Calculated properties

With LAK, we obtain for SnSiO4 (space group Cc, No. 9) (under uniaxial strain of +1.2% in the [010] direction) a conduction-band effective mass of 0.50 m_e.
Calculations on Ti2CN (space group C2/m, No. 12) with r²SCAN yield a density of states within about 0.4 eV of the Fermi energy of 0.306 states/eV per atom and a total energy with respect to the Cm-ordered phase of 3.233 meV/atom.
With PBEsol, we obtain for cubic Laves phase ZrCo2 (in the ZrCr2 lattice) an average nearest-neighbor distance ⟨d_NN⟩ of 2.637 Å and an average Co-site bond length (6 nearest neighbors) of 2.493 Å.
Calculations on Ni8PI (space group P-4) with PET-OMat-S (machine-learned potential) yield a ΔH_f of 0.09 eV atom⁻¹.
Calculations on Mo3VS7Se (space group P3m1) (-1% biaxial strain in the (0001) plane) with HSE06 yield a magnetic moment of 0.08 μB/atom.
With SevenNet-0 (machine-learned potential), we obtain for willemite-II Si3N4 (at a pressure of 12 GPa) a lowest zone-center optical phonon frequency (negative if imaginary) of 251.1 cm⁻¹.
With LDA, we obtain for orthorhombic Sr2Si (space group Pnma, No. 62) (biaxially strained by +1.5% in the (010) plane) a calculated band-gap energy of 0.25 eV.
Calculations on Mg7Ti (space group Fm-3m, No. 225) with MACE-MPA-0 (machine-learned potential) yield a longitudinal sound velocity v_l (polycrystalline) of 5.654 km/s, a speed of sound (shear waves, polycrystal) of 2.942 km/s and a Θ_D (elastic) of 350.2 K.